When the reaction H2O* → OH* + H* on Ru(0001) precovered with 1.9 chd per nm² (1.59 nm² cell, chd: 1,3-cyclohexadiene) is calculated with r2SCAN+rVV10//rev-vdW-DF2 (remark: the same calculation in rev-vdW-DF2 missed its lab check on clean surfaces' barriers; the clean surface's cell may differ in width), the transition-state destabilisation relative to the clean surface, both energies referenced to the gas (positive = less stable) is -0.13 eV.